Calculations on MgSrS2O8 [P-3m1, #164] with MACE-MPA-0 (machine-learned potential) (remark: without LO-TO splitting) yield a highest phonon wavenumber at q = 0 (without LO–TO splitting) of 1126 cm^-1. With DFT-r2SCAN, we obtain for Al2In2P3Sb [R3m, #160] (remark: without LO-TO splitting) a highest phonon wavenumber at q = 0 (without LO–TO splitting) of 436 cm^-1. With DFT-PBEsol, we obtain for B2 TiRu [Pm-3m] (-4.5% uniaxial strain along [111]) (remark: without LO-TO splitting) a highest phonon wavenumber at q = 0 (without LO–TO splitting) of 264 cm^-1. With DFT-HSE06, we obtain for Cd2AsI [I-42d] (at 2 GPa) (remark: without LO-TO splitting) a highest phonon wavenumber at q = 0 (without LO–TO splitting) of 259 cm^-1. With PET-MAD-S 1.6 (machine-learned potential), we obtain for MgIrZn2 [I4/mmm] (remark: without LO-TO splitting) a highest phonon wavenumber at q = 0 (without LO–TO splitting) of 304 cm^-1. Calculations on Rb6OPo2 [P-3m1, #164] with DFT-PBEsol (remark: without LO-TO splitting) yield a highest phonon wavenumber at q = 0 (without LO–TO splitting) of 251 cm^-1. Calculations on IrTaSi [F-43m, #216] with DFT-r2SCAN (remark: without LO-TO splitting) yield a highest phonon wavenumber at q = 0 (without LO–TO splitting) of 288 cm^-1. Calculations on NBrCl [P-1, #2] (+2.4% biaxial strain in (100), no Poisson relaxation) with rVV10 (remark: without LO-TO splitting) yield a highest phonon wavenumber at q = 0 (without LO–TO splitting) of 2304 cm^-1. Calculations on BaCaS2 [R-3m] (+1.6% biaxial strain in the (0001) plane) with DFT-HSE06 (remark: without LO-TO splitting) yield a highest phonon wavenumber at q = 0 (without LO–TO splitting) of 241 cm^-1. Calculations on Li3Cl2At [Imm2, #44] with PET-MAD-S 1.6 (machine-learned potential) (remark: without LO-TO splitting) yield a highest phonon wavenumber at q = 0 (without LO–TO splitting) of 379 cm^-1. With DFT-r2SCAN, we obtain for AlBN2 [P3m1, #156] ((0001) biaxial strain, ε = -1%) (remark: without LO-TO splitting) a highest phonon wavenumber at q = 0 (without LO–TO splitting) of 1025 cm^-1. Calculations on layered perovskite Ta2SrK2O7 (P = 6 GPa) with DFT-r2SCAN (remark: without LO-TO splitting) yield a highest phonon wavenumber at q = 0 (without LO–TO splitting) of 838 cm^-1.